DFT results

[PBEsol] aminated m-HfO2(001) (bridging NH2: 3.8 nm⁻², bridging OH: 3.8 nm⁻²), band of the bend of NH bonded to three Hf (the higher in wavenumber of 2 such; one mode per cell) at the reacting site after the step N-H* + HfCl4 → N-HfCl3* + HCl, 1.1 nm² cell (remark: not checked against measurements; the product may have lower forms): infrared intensity (per cell, field normal to the surface) = 53 km/mol